Calculated properties

dititanium nitride (Ti2N) [P-3m1, #164] | DFT (r2SCAN) | lowest zone-center optical phonon frequency (negative if imaginary): 197.0 1/cm
ZrTiPbN2 [Cmcm] | hybrid DFT (HSE06) | lowest zone-center optical phonon frequency (negative if imaginary): -28.02 1/cm